First-principles data

Compound; Space group; Theory; Opposite-spin valence band edge below the VBM [eV]; Energy separation between the spin-up and spin-down conduction band minima [eV]
Na3La3PaS8; R-3m; r2SCAN+rVV10; 2.34; 0.08
Cu2InF6; P-1; r2SCAN+U; 0.78; 0.49
Mn11O16Zn; C222; r2SCAN+U; 0.08; 0.00
Rb2U3TcO12; R-3m; r2SCAN; 1.22; 0.04
KTi(SO4)2·H2O; P2_1/m; r2SCAN+U; 2.02; 0.65
CrO6SbZn2; P2_1/m; r2SCAN+U; 0.93; 0.01
C12H10Co2O11S2; C2/c; r2SCAN+rVV10; 0.60; 0.24
Ca2LaMoO6; P2_1/c; r2SCAN+U; 1.60; 0.56